{"formula": "amorphous In-Ga-Zn-O (In:Ga:Zn = 2:1:3)", "case": "Zn atom (bonded to 4 O and 1 H; to 4 O without the defect; 2.09 Å from the defect) at an O vacancy holding one H (charge -1; as H on metal; the missing O was bonded to 1 In and 2 Zn; nearest metals Zn at 1.2 Å, In at 1.8 Å, Zn at 2.0 Å, Zn at 3.2 Å and Zn at 3.3 Å)", "xc": "LAK on r²SCAN geometries", "remark": "such values missed their lab check; a learned potential made the glass; it may ionize in a larger cell; metals trap two of the electrons, and in HSE06 such forms are almost never as stable as charge +1", "zinc-67 quadrupolar coupling C_Q [MHz]": -20.1}
{"formula": "SiO2 on Si0.5Ge0.5(001) strained to Si", "case": "Si dangling bond (backed by two Si and one Ge, a centre of the Pb family) near the interface, 0.9 Å into the Si0.5Ge0.5 from interface 1, total charge 0, reaction: Si• + HF → Si-F + H", "xc": "r²SCAN+rVV10", "remark": "one path at one site in one model; the released atom ends up bonded, not free; an end point may not be fully relaxed; not checked against measurements", "E_IS relative to neutral DB + HF(g) [eV]": -0.46}
{"formula": "Co", "sg": "Fm-3m", "case": "interstitial N-N pair, 108-site supercell, pair separation 3.66 Å, 1 common host neighbor, each N coordinated by 6 Co", "xc": "r2SCAN", "remark": "not checked against measurements; r2SCAN overstates cobalt's moment", "binding energy (positive for attraction) [eV]": 0.207}
{"formula": "reaction Al(CH3CH(CH2)CH3)2(dmap)* → Al(CH3CH(CH2)CH3)(dmap)* + CH3CH(CH2)CH3* on Al-terminated Ni2Al3(10-11)", "case": "dmap: 1-dimethylamino-2-propoxide", "xc": "r²SCAN+rVV10//rev-vdW-DF2", "remark": "this method puts whole depositions too far uphill", "energy of reaction with all species adsorbed separately [eV]": -0.80}